Computed values

r²SCAN+rVV10 gives the reaction Si-H* + BCl3 → Si-Cl* + BHCl2 on (110)-oriented silicon terminated with one hydrogen per topmost surface atom (1.25 nm² cell) a length of the new Si-Cl bond in the product of 2.09 Å.
r²SCAN+rVV10 gives the etch step (*O)2SiF2 + Cl(g) → (*O)SiClF2 + *O• (Cl• breaking the Si-O back bond, from the Si side; once the site has reacted with 1 HF) on amorphous SiO2 with 4.1 F per nm² (at a site where one Si atom starts bonded to F at 1.56, F at 1.57, O at 1.60, O at 1.60 Å, 1.45 nm² cell) (remark: one patch of a glass that a learned potential made; one site of one small amorphous model; the surface is metastable, as it has a lower form) a length of the new Si-Cl bond in the product of 2.04 Å.